Crystal; Theory; Remark; Schottky barrier height for electrons [eV]; Schottky barrier height for holes [eV]
monolayer WSe2 on a Pb(110) electrode; r2SCAN+rVV10 with HSE06 band edges; this method failed a lab check: a barrier's change between two contacts, against spectra; 0.566; 1.183
MnPt3–c-BN(001) interface; r2SCAN with HSE06 band edges; this method failed its lab check; 3.03; 2.75
HfGe2–GaP(001) interface; r2SCAN with HSE06 band edges; "this method failed a lab check: a barrier's change between two contacts on one III–V crystal; this method failed a lab check: a barrier's change between two nitrides or other such compounds on Si or Ge"; 0.97; 1.26
Nb2AlC(0001) [P63/mmc] on top of As2Te3(100) [C2/m]; r2SCAN+rVV10 with HSE06 band edges; this method failed a lab check: a barrier's change between two metals on one substrate; 0.52; 0.14